DFT results

* amorphous InGaZnO4 of low density (5.53 g/cm³), Ga atom (bonded to 4 O; to 5 O without the defect; 2.21 Å from the defect) at an O vacancy (charge +2; the missing O was bonded to 1 In, 2 Ga and 1 Zn; nearest metals Ga at 2.1 Å, Ga at 2.2 Å, In at 2.5 Å, Zn at 2.8 Å and Ga at 3.7 Å): r2SCAN (remark: not checked against measurements; a learned potential made the glass; without the cell's charged background, about 0.2 eV higher per unit of positive charge; with the core hole its sign may differ) Ga 1s binding energy shift in the initial-state approximation, relative to the Ga mean in the pristine film 0.12 eV, initial-state contribution to the Ga 1s binding energy shift, referenced to the same atom with no defect present 0.28 eV